Simulation summary

At the HSE06 level, an As–Li defect pair (As_N–Li_Ga) in wurtzite gallium mononitride [P6_3mc, hexagonal] (ground-state configuration in each charge state) (remark: not checked against measurements) shows a relaxation volume (charge -1, Fermi level at the valence band top) of 13.8 Å³, a relaxation volume (charge -1, Fermi level at the conduction band bottom) of 7.7 Å³, a slope of the formation energy with tensile biaxial strain in the (001) plane (charge -1, Fermi level at the valence band top) of -345 meV/% and a slope of the formation energy with tensile strain under uniaxial stress along [100] (charge -1, Fermi level at the valence band top) of -117 meV/%.
At the HSE06 level, Cl on O's site next to Ge on Zr's site in monoclinic ZrO2 [P21/c] (in its lowest form at each charge) (remark: not checked against measurements) shows a relaxation volume (charge -1, Fermi level at the valence band top) of 11.2 Å³, a relaxation volume (charge -1, Fermi level at the conduction band bottom) of 11.8 Å³, a slope of the formation energy with tensile biaxial strain in the (001) plane (charge -1, Fermi level at the valence band top) of -288 meV/% and a slope of the formation energy with tensile strain under uniaxial stress along [100] (charge -1, Fermi level at the valence band top) of -63 meV/%.
At the HSE06 level, substitutional Se on the O site in α-aluminum(III) oxide [R-3c, rhombohedral] (ground-state configuration in each charge state) (remark: not checked against measurements) shows a relaxation volume (charge 0) of 18.3 Å³, a slope of the formation energy with tensile biaxial strain in the (001) plane (charge 0) of -465 meV/%, a slope of the formation energy with tensile strain under uniaxial stress along [100] (charge 0, minimum over orientations) of -165 meV/% and a slope of the formation energy with tensile strain under uniaxial stress along [100] (charge 0, maximum over orientations) of -162 meV/%.
At the r2SCAN level, a Si–Zn defect pair (Si_Ga–Zn_Ga) in beta-gallium sesquioxide (ground-state configuration in each charge state) (remark: not checked against measurements) shows a relaxation volume (charge 0) of -2.4 Å³, a slope of the formation energy with tensile biaxial strain in the (001) plane (charge 0) of 24 meV/% and a slope of the formation energy with tensile strain under uniaxial stress along [100] (charge 0) of 0 meV/%.
At the DD-r²SCAN level, Ga on Si's site next to interstitial Fe in diamond cubic Si [Fd-3m] (in its lowest form at each charge) shows a relaxation volume (charge +1, Fermi level at the valence band top) of 8.4 Å³, a relaxation volume (charge +1, Fermi level at the conduction band bottom) of 5.7 Å³, a slope of the formation energy with tensile biaxial strain in the (001) plane (charge +1, Fermi level at the valence band top, minimum over orientations) of -67 meV/%, a slope of the formation energy with tensile biaxial strain in the (001) plane (charge +1, Fermi level at the valence band top, maximum over orientations) of -63 meV/%, a slope of the formation energy with tensile strain under uniaxial stress along [110] (charge +1, Fermi level at the valence band top, minimum over orientations) of -42 meV/% and a slope of the formation energy with tensile strain under uniaxial stress along [110] (charge +1, Fermi level at the valence band top, maximum over orientations) of -17 meV/%.
According to HSE06, vanadium (V, which isn't a vacancy) on Zn's site in wurtzite ZnO [P63mc] (in its lowest form at each charge) (remark: not checked against measurements) has a relaxation volume (charge +2, Fermi level at the valence band top) of 6.5 Å³, a relaxation volume (charge +2, Fermi level at the conduction band bottom) of 11.6 Å³, a slope of the formation energy with tensile biaxial strain in the (001) plane (charge +2, Fermi level at the valence band top) of -100 meV/%, a slope of the formation energy with tensile strain under uniaxial stress along [100] (charge +2, Fermi level at the valence band top, minimum over orientations) of -31 meV/% and a slope of the formation energy with tensile strain under uniaxial stress along [100] (charge +2, Fermi level at the valence band top, maximum over orientations) of -23 meV/%.
According to HSE06, Fe on C's site in C [Fd-3m] (in its lowest form at each charge) has a relaxation volume (charge 0) of 7.7 Å³, a slope of the formation energy with tensile biaxial strain in the (001) plane (charge 0) of -401 meV/% and a slope of the formation energy with tensile strain under uniaxial stress along [110] (charge 0) of -198 meV/%.
According to r2SCAN, an added In atom in cobalt disilicide [Fm-3m, cubic] (kick-out configuration on an Si site) has a relaxation volume (192-site supercell) of 22.3 Å³, a distance from the defect atom to the nearest Co atom of 2.44 Å and a Bader charge of the In defect atom of 0.52 e.
At the HSE06 level, a Sn–Sn defect pair (Sn_Hf–Sn_Hf) in monoclinic hafnium(IV) oxide [P2_1/c, monoclinic] (ground-state configuration in each charge state) (remark: not checked against measurements) shows a relaxation volume (charge -2, Fermi level at the valence band top) of 16.7 Å³, a relaxation volume (charge -2, Fermi level at the conduction band bottom) of 16.6 Å³, a slope of the formation energy with tensile biaxial strain in the (001) plane (charge -2, Fermi level at the valence band top) of -258 meV/% and a slope of the formation energy with tensile strain under uniaxial stress along [100] (charge -2, Fermi level at the valence band top) of -181 meV/%.
According to RPBE, the Mg–vacancy pair (Mg_Nb–Va_Nb) in body-centered cubic columbium (at the lowest point of the migration energy curve) (remark: a rival form or path lies close; the same calculation in PBEsol missed its lab check) has a relaxation volume of -5.2 Å³.
According to r2SCAN, Cl diffusing interstitially in AlNTi2 [P6_3/mmc, hexagonal] (at the highest saddle for 3D diffusion, Cl coordinated by 3 Ti and 3 Al, host N displaced off lattice sites) (remark: rough, from a coarse k-mesh) has a relaxation volume of 20.0 Å³.
At the PBEsol level, interstitial Ag in rutile tin(IV) oxide [P4_2/mnm, tetragonal] (at the lowest point of the migration energy curve) (remark: not checked against measurements) shows a relaxation volume (charge +1, Fermi level at the valence band top) of 13.0 Å³ and a relaxation volume (charge +1, Fermi level at the conduction band bottom) of 21.6 Å³.
At the DD-r²SCAN level, a N–Y defect pair (N_O–Y_Hf) in hafnon (hafnium(IV) silicate) (ground-state configuration in each charge state) (remark: the pair may not be bound; not checked against measurements) shows a relaxation volume (charge -1, Fermi level at the valence band top) of 11.6 Å³ and a relaxation volume (charge -1, Fermi level at the conduction band bottom) of 7.7 Å³.
According to r2SCAN, a C–Hf defect pair (C_Si–Hf_Si) in α-quartz silicon(IV) oxide (ground-state configuration in each charge state) (remark: not checked against measurements) has a relaxation volume (charge +1, Fermi level at the valence band top) of 14.3 Å³ and a relaxation volume (charge +1, Fermi level at the conduction band bottom) of 29.2 Å³.
At the r2SCAN level, substitutional Nb on the Si site in 4H-carborundum (ground-state configuration in each charge state) (remark: not checked against measurements) shows a relaxation volume (charge -1, Fermi level at the valence band top) of 9.8 Å³, a relaxation volume (charge -1, Fermi level at the conduction band bottom) of 9.4 Å³, a slope of the formation energy with tensile biaxial strain in the (001) plane (charge -1, Fermi level at the valence band top) of -302 meV/% and a slope of the formation energy with tensile strain under uniaxial stress along [100] (charge -1, Fermi level at the valence band top) of -121 meV/%.
At the r2SCAN level, P migration by the interstitial mechanism in Ti2N [P42/mnm] (at rest P takes a site of N and pushes that atom out, at the highest saddle for diffusion along [001], P next to 6 Ti and 2 N) (remark: rough, from a coarse k-mesh) shows a relaxation volume of 12.3 Å³.